Formula & System & Theory & Remark & rms width of the whole ESR spectrum from In, Ga and H hyperfine coupling [mT] & Overall ESR hyperfine broadening from In, Ga and H nuclei (standard deviation σ, single dominant nucleus excluded) [mT] & Spin participation number divided by the number of atoms in the cell (N ≈ 170) \\
\hline
InGaZnO$_{4}$ (amorphous, low density, 4.75 g/cm³) & O vacancy holding one H (charge 0; as H on metal; the missing O was bonded to 2 In and 1 Zn; nearest metals In at 2.1 Å, Zn at 2.5 Å, In at 2.5 Å, Zn at 2.6 Å and Zn at 3.7 Å) & r2SCAN & not checked against measurements; a learned potential made the glass; this form is never the stable one in HSE06 & 766.7 & 13.5 & 0.020 \\